First-principles data

At the r²SCAN+U level, CaMg<sub>30</sub>TiO<sub>32</sub> in P4/mmm, tetragonal shows a D<sub>calc</sub> of 3.63 g/cm^3 and a ΔE vs. competing phases of 32 meV per atom.
At the vdW-DF-cx level, TaC in P6<sub>3</sub>/mmc, hexagonal shows a D<sub>calc</sub> of 14.43 g/cm^3, a ΔE vs. competing phases of 21 meV per atom and a N(E<sub>F</sub>) of 0.27 per eV per atom. Experimentally, TaC (fcc, Fm-3m) has a density of 14.48 g/cm³.
According to r²SCAN, AgCd2GaPo4 in Pmn21 has a D<sub>calc</sub> of 7.09 g/cm^3, a ΔE vs. competing phases of 22 meV per atom, a cohesive energy of the solid of 2.31 eV atom⁻¹ and a N(E<sub>F</sub>) of 0.00 per eV per atom.
At the r²SCAN+rVV10 level, Hf<sub>2</sub>AsTe<sub>2</sub> in R-3m, rhombohedral shows a D<sub>calc</sub> of 8.85 g/cm^3, a ΔE vs. competing phases of -7 meV per atom, a cohesive energy of the solid of 5.35 eV atom⁻¹ and a N(E<sub>F</sub>) of 0.29 per eV per atom.
According to r²SCAN, V<sub>2</sub>MoN<sub>3</sub> in P-6m2, hexagonal has a D<sub>calc</sub> of 7.34 g/cm^3, a ΔE vs. competing phases of 31 meV per atom, a cohesive energy of the solid of 5.94 eV atom⁻¹ and a N(E<sub>F</sub>) of 0.41 per eV per atom.
At the r²SCAN+rVV10 level, CdI2-type SiS<sub>2</sub> in P-3m1, trigonal shows a D<sub>calc</sub> of 2.79 g/cm^3, a ΔE vs. competing phases of 98 meV per atom and a cohesive energy of the solid of 4.31 eV atom⁻¹. When SiS2 (Ibam) is measured, the cohesive energy is 4.21 eV per atom (heats of formation). When SiS2 (orthorhombic, Ibam) is measured, the density is 2.04 g/cm³.
According to r²SCAN, V<sub>4</sub>CrC<sub>4</sub> in I4/m, tetragonal has a D<sub>calc</sub> of 5.66 g/cm^3, a ΔE vs. competing phases of -1 meV per atom, a cohesive energy of the solid of 6.39 eV atom⁻¹ and a N(E<sub>F</sub>) of 0.39 per eV per atom.
According to r²SCAN, TiTa2O6 in P42/mnm (no spin) has a D<sub>calc</sub> of 8.18 g/cm^3, a cohesive energy of the solid of 7.20 eV atom⁻¹ and a N(E<sub>F</sub>) of 0.587 per eV per atom.
According to r²SCAN+U, orthorhombic Zn₂Ni₂PdPtO₈ in P222₁ has a D<sub>calc</sub> of 7.41 g/cm^3 and a ΔE vs. competing phases of -28 meV per atom.
At the r²SCAN level, SrTcO<sub>3</sub> in Pm-3m, cubic shows a D<sub>calc</sub> of 6.24 g/cm^3, a ΔE vs. competing phases of 10 meV per atom and a cohesive energy of the solid of 5.73 eV atom⁻¹.
According to r²SCAN, Zr5Ge3 in P63/mcm has a D<sub>calc</sub> of 7.05 g/cm^3, a ΔE vs. competing phases of -13 meV per atom, a cohesive energy of the solid of 5.88 eV atom⁻¹ and a N(E<sub>F</sub>) of 0.42 per eV per atom. Experiment gives it a density of 7.29 g/cm³ (Mn5Si3 type, x-ray density).
According to r²SCAN, LaZn<sub>2</sub>PN<sub>4</sub> in I-42m, tetragonal has a D<sub>calc</sub> of 6.20 g/cm^3, a ΔE vs. competing phases of -64 meV per atom and a cohesive energy of the solid of 4.55 eV atom⁻¹.
At the r²SCAN level, wurtz-stannite Ag<sub>2</sub>CdGeS<sub>4</sub> shows a D<sub>calc</sub> of 4.78 g/cm^3, a ΔE vs. competing phases of -10 meV per atom and a cohesive energy of the solid of 3.26 eV atom⁻¹. Measurements on it find a density of 4.8334 g/cm³ (orthorhombic, Pmn2_1, X-ray density).
According to r²SCAN+U, denningite-type MnTe<sub>2</sub>O<sub>5</sub> has a D<sub>calc</sub> of 5.14 g/cm^3 and a ΔE vs. competing phases of 3 meV per atom.
At the r²SCAN level, SrTa<sub>3</sub>O<sub>6</sub> in Immm, orthorhombic shows a D<sub>calc</sub> of 9.67 g/cm^3, a ΔE vs. competing phases of 63 meV per atom, a cohesive energy of the solid of 7.18 eV atom⁻¹ and a N(E<sub>F</sub>) of 0.20 per eV per atom.
According to r²SCAN, LiAgSb<sub>2</sub>Se<sub>4</sub> in P2<sub>1</sub>/m, monoclinic has a D<sub>calc</sub> of 5.31 g/cm^3, a ΔE vs. competing phases of 8 meV per atom and a cohesive energy of the solid of 2.93 eV atom⁻¹.